interstitial O at the 104° (2 -3 5)/(-1 0 -1) asymmetric grain boundary in MnP-type NiSi, number 1 of 156 candidate sites, most stable first, ranked by a machine-learned force field, solute areal density 0.79 nm⁻²
functional: r2SCAN
remark: not checked against measurements; may depend on the cell's size
segregation energy (segregated site minus most favorable site in bulk NiSi): -2.85 eV